B1 GaN, -2% uniaxial strain along [001] by rSCAN -> energy relative to the unstrained cell 4.284 meV/atom, uniaxial stress, positive in tension -7.380 GPa